Computed values

1. rock-salt AlN co-doped with 8.33 at.% In and 8.33 at.% Lu (cation basis), unstressed, disorder represented by a single Al<sub>40</sub>In<sub>4</sub>Lu<sub>4</sub>N<sub>48</sub> quasirandom cell: r2SCAN+rVV10 volume per cation site 18.19 Å³
2. wurtzite AlN, boron–vacancy defect pair (BAl–VN), μ<sub>tot</sub>(q = +2) = 1 μB, μ<sub>tot</sub>(q = +1) = 0 μB: HISS + one-dimensional multiphonon theory with HSE06 coupling (remark: depends on where the coupling is taken; such values missed their lab check badly, and real capture can be far faster) direct multiphonon capture cross-section at 300 K (hole capture at charge +1) 5.4e-20 cm²
3. antipolar orthorhombic ZrO<sub>2</sub> (space group Pbca) in which yttrium substitutes for 3.12% of the cations and hydrogen for 1.56% of the anions, unstressed, disorder represented by a single Zr<sub>31</sub>YO<sub>63</sub>H quasirandom cell: HSE06 on r2SCAN+rVV10 geometries (remark: not checked against measurements) calculated band gap (counting any defect levels) 5.40 eV
4. In-Ga-O in the amorphous phase (In:Ga at. ratio 1:2), O atom (bonded to 2 In and 1 Ga at 1.77 to 2.11 Å), no defects, quench #7: DFT-r2SCAN (remark: such values missed their lab check; a learned potential made the glass; the sign means little, as η is near 1) quadrupole coupling C_Q of ¹⁷O -4.23 MHz, field-gradient asymmetry η 0.99
5. transition structure for formation of ReF<sub>5</sub>I and AlFI<sub>2</sub> via gas-phase ligand exchange of ReF<sub>6</sub> with AlI<sub>3</sub>, doublet path, step 1 of 2: ωB97X-D3(BJ) Re-F distance (bond that the reaction breaks) 1.97 Å, Re-F Mayer bond order (bond that the reaction breaks) 0.58, Al-I distance (bond that the reaction breaks) 2.48 Å, Al-I Mayer bond order (bond that the reaction breaks) 1.01, Re-I distance (bond that the reaction forms) 3.63 Å, Re-I Mayer bond order (bond that the reaction forms) 0.28
6. ZnGaInO<sub>4</sub> [P2/m], aluminum–vacancy defect pair (AlGa–VGa), cation-ordered structure, total magnetic moment 1 μB for q = -2 and 0 μB for q = -3, metastable configuration at q = -3: HISS (remark: the carrier changes its orbital on the way; such barriers missed their lab check, and real ones can be far lower) classical capture barrier from the configuration-coordinate curves (electron capture at charge -2) 0.01 eV, Marcus capture barrier (electron capture at charge -2) 0.02 eV, Marcus capture barrier (hole capture at charge -3) 0.12 eV
7. In-Ga-O in the amorphous phase (In:Ga at. ratio 1:5), In atom (bonded to 6 O at 2.05 to 2.48 Å), no defects, quench #6: HSE06 on r2SCAN geometries (remark: such values missed their lab check, which had only other elements; a learned potential made the glass) quadrupole coupling C_Q of ¹¹⁵In -247 MHz
8. CH<sub>2</sub>C(O)CHCCH adsorbed on the Al/Ir-terminated (110) surface of IrAl precovered with Al at 11.7 nm⁻², 1.02 nm² of surface per periodic cell: rev-vdW-DF2 (remark: this method missed its lab check on clean surfaces; the surface itself rearranges) formation energy (against CH4(g), H2O(g) and H2(g)) 4.25 eV, change in adsorption energy from the clean surface (positive if weaker) -0.81 eV
9. HfO<sub>2</sub>(-111) in its monoclinic phase, terminated by 2.3 terminal and 2.3 bridging OH per square nanometre, with OH then replaced by F at a density of 3.1 per square nanometre, recoil ejection of F from the surface, outward normal impulse on the fluorine atom, bound to the surface via 2 hafnium neighbors and recessed 0.81 Å from the highest atom, recoil energy 7.957 eV, one trajectory in a 1.31 nm² cell at 0 K: r2SCAN molecular dynamics force pulling the F back (at 6.11 fs) 2.55 eV/Å, force pulling the F back (at 12.77 fs) 2.45 eV/Å, force pulling the F back (at 18.91 fs) 1.97 eV/Å, force pulling the F back (at 27.07 fs) 1.38 eV/Å, force pulling the F back (at 35.97 fs) 1.00 eV/Å, force pulling the F back (at 44.97 fs) 0.68 eV/Å
10. MoF<sub>6</sub>* + SiCl<sub>3</sub>* -> MoF<sub>5</sub>* + SiCl<sub>3</sub>F* on Si-terminated Mo<sub>5</sub>Si<sub>3</sub> (110): RPBE//rev-vdW-DF2 (remark: further bonds break past the saddle) activation barrier from the separately adsorbed reactants 1.29 eV
11. gaseous [AlMe2(OiPr)]2, name: isopropoxodimethylaluminium dimer: binary-encounter-Bethe (BEB) theory on G0W0 levels//ωB97X-D3(BJ) (remark: not checked against measurements) electron energy at the peak of the ionization cross section 72 eV
12. stack of α-In2Se3 (fourfold side down), α-In2Se3 (fourfold side down) and α-In2Se3 (fourfold side up) (bottom to top) in AbBcA BcCaB CbAaC stacking, bottom-up stacking notation, uppercase anions: optB86b-vdW (remark: not checked against measurements; rough, as the gap is nearly or fully closed; sensitive to the choice of valence shells) interlayer binding energy (per interface) 20.28 meV/Å²